Calculated properties

Calculations on trigonal magnesium nickel tantalum oxide (Mg$_{2}$Ni$_{2}$Ta$_{2}$O$_{9}$) [P$\bar{3}$c1] (at 300 kelvin) with r²SCAN+U yield a median mean free path of heat carriers of 83 nm, a thermal-conductivity-weighted median phonon group velocity of 3.3 km/s and a median lifetime of heat-carrying phonons of 20 ps.
With r²SCAN, we obtain for α-beryllium sulphate an E_above_hull of 0.0 meV atom⁻¹, a cohesive energy of 5.00 eV per atom and a D$_{calc}$ of 2.50 g/cm3. As measured, it has a density of 2.54 g/cm³ (298 K, X-ray density, ambient temperature, crystallographic).
Calculations on Ru$_4$CeAs$_{12}$ [Im$\bar{3}$] with r²SCAN yield a root-mean-square displacement of Ce along one axis at 0 K of 0.043 Å, a root-mean-square displacement of Ru along one axis at 0 K of 0.031 Å and a root-mean-square displacement of As along one axis at 0 K of 0.036 Å.
Calculations on mobile holes (h⁺) in trigonal cesium tellurite [P321] with r²SCAN + spin-orbit coupling yield a Seebeck coefficient at 900 K and a carrier concentration of 1e+18 cm⁻³ of 802 uV/K, a Seebeck coefficient at 900 K and a carrier concentration of 1e+19 cm⁻³ of 603 uV/K, a Seebeck coefficient at 900 K and a carrier concentration of 1e+20 cm⁻³ of 404 uV/K and a Seebeck coefficient at 900 K and a carrier concentration of 1e+21 cm⁻³ of 203 uV/K.
With r²SCAN and r²SCAN+rVV10, we obtain for rhombohedral indium monosulfide [R3m] a highest longitudinal-optic (LO) polar mode frequency of 316 cm^-1.
Calculations on orthorhombic Sr$_{3}$AsN [Pnma] (at 300 kelvin) with r²SCAN+rVV10 yield a percentage ratio of third-order to harmonic forces under classical thermal sampling of 18, a percent of heat-carrying phonon scattering due to four-phonon processes of 11 and a percentage of lattice thermal conductivity from wave-like tunnelling of 19.
With r²SCAN+U, we obtain for WO2 [Fm-3m] a maximum phonon frequency of 709 cm^-1, a phonon band centre of 416 cm^-1, a first-moment Debye temperature of 797 K, a maximum phonon gap of 14 cm^-1, a zero-point energy of 77.3 meV atom⁻¹ and a specific heat at constant volume at 298 K of 0.245 J/g·K.
Calculations on ScFeGe [P-62m] with r²SCAN yield a root-mean-square displacement of scandium along the c axis at 298 K of 0.082 Å, an rms displacement of Sc perpendicular to c at 298 K of 0.080 Å, a root-mean-square displacement of iron along the c axis at 298 K of 0.080 Å, an rms displacement of Fe perpendicular to c at 298 K of 0.075 Å, a root-mean-square displacement of germanium along the c axis at 298 K of 0.066 Å and an rms displacement of Ge perpendicular to c at 298 K of 0.080 Å.
With r²SCAN+rVV10, we obtain for orthorhombic GeTe$_{2}$F$_{12}$ [Pnnm] (at 300 kelvin) a lattice heat conductivity of 0.71 W/m·K, an isotopically pure lattice thermal conductivity of 0.71 W/m·K, a lattice thermal conductivity at a crystallite size of 100 nm of 0.68 W/m·K, a lattice contribution to the thermal diffusivity of 0.32 mm²/s, a constant-volume heat capacity of 2.19 MJ/(m³ K) and a heat-capacity-weighted anharmonic linewidth-to-frequency ratio in percent of 7.1.
Calculations on triclinic potassium lead chloride (K$_{3}$Pb$_{2}$Cl$_{8}$) [P$\bar{1}$] with HSE06 yield an electronic dielectric constant of 2.65, an optical refractive index of 1.63, a double refraction of 0.238, a below-gap reflectance of 0.057 and a high-frequency polarizability α$_{∞}$ of 40.2 Å³ per formula unit.
Calculations on tetragonal zirconium ruthenium palladium antimonide (Zr$_{2}$RuPdSb$_{2}$) [I$\bar{4}$2d] with r²SCAN (remark: signs depend on the cell's orientation) yield an electronic contribution to the Pockels coefficient r$_{63}$ of -0.55 pm/V and an electronic contribution to the Pockels coefficient r$_{41}$ of -0.55 pm/V.
Calculations on tetragonal Fe$_{4}$OF$_{6}$ [P4$_{2}$/nmc] with r²SCAN+U yield a root-mean-square displacement of Fe along one axis at 298 K of 0.087 Å, a root-mean-square displacement of O along one axis at 298 K of 0.084 Å and a root-mean-square displacement of F along one axis at 298 K of 0.107 Å.
With r²SCAN+rVV10, we obtain for MgInAlSe4 [I-4] (at 300 K) an a-axis lattice thermal conductivity of 4.8 W/m·K, a lattice thermal conductivity along the b axis of 4.8 W/m·K and a κ$_{L}$ along c of 7.1 W/m·K.
Calculations on K5Pb2S5 [C2/m] with r²SCAN+rVV10 (remark: has imaginary modes) yield a minimum phonon frequency (negative if imaginary) of -110 cm^-1 and a maximum phonon frequency of 294 cm^-1.
With r²SCAN + spin-orbit coupling, we obtain for mobile holes (h⁺) in monoclinic yttrium tungsten nitride (YWN$_{3}$) [P2$_{1}$/m] a Seebeck coefficient at 900 K and a carrier concentration of 1e+18 cm⁻³ of 772 uV/K, a Seebeck coefficient at 900 K and a carrier concentration of 1e+19 cm⁻³ of 574 uV/K, a Seebeck coefficient at 900 K and a carrier concentration of 1e+20 cm⁻³ of 376 uV/K and a Seebeck coefficient at 900 K and a carrier concentration of 1e+21 cm⁻³ of 181 uV/K.
Calculations on ZnGe(SO4)3 [R3c] with r²SCAN (remark: signs depend on the cell's orientation) yield a lattice contribution to the linear electro-optic coefficient r$_{33}$ of -0.19 pm/V, a lattice contribution to the linear electro-optic coefficient r$_{22}$ of 0.07 pm/V, a lattice contribution to the linear electro-optic coefficient r$_{13}$ of 0.29 pm/V and a lattice contribution to the linear electro-optic coefficient r$_{51}$ of -0.16 pm/V.